Simulation summary

HSE06+D3 predicts that BeZnS<sub>2</sub> (space group R3m, rhombohedral) has a magnetization M of 0.00 μB/atom.